Computed values

When a surface Mo atom (bonded to O and 10 Mo, and to F of the adsorbate; 1.1 Å below the adsorbate-free surface's top heavy atom) beside intact adsorbed HF on Mo(110), with half a layer of O in threefold hollows (2×1) (coverage 0.89 per nm²) is calculated with PBEsol ΔSCF on r2SCAN+rVV10 geometries (remark: its lab check passed, but had no case like this; at best metastable, as a reacted form is lower), the core-level Mo 3d5/2 binding energy (from the Fermi level, calibrated to one measured line) is 228.04 eV and the core-level Mo 3d5/2 binding-energy shift (relative to the substrate's own line) is 0.14 eV.